With RPBE-D3//r2SCAN+rVV10, we obtain for 2,2,6,6-tetramethyl-3,5-heptanedione (enol) adsorbed on Si(100)-(2×1), with one H on each dimer atom (coverage 0.42 per nm², reacted: C11H21O2 (with H from the surface, on Si)) (remark: not checked against measurements; other products may be lower) an adsorption energy with surface reaction, referenced to the gas-phase molecule (exothermic negative) of -1.00 eV.
With RPBE-D3//r2SCAN+rVV10, we obtain for benzaldehyde adsorbed on amorphous SiO2 with 4.1 Si-CH3 per nm² (coverage 0.69 per nm², reacted: C8H9O (with CH3 from the surface, on Si)) (remark: not checked against measurements; one small patch, and a learned potential made the glass; other products may be lower) an adsorption energy with surface reaction, referenced to the gas-phase molecule (exothermic negative) of -1.53 eV.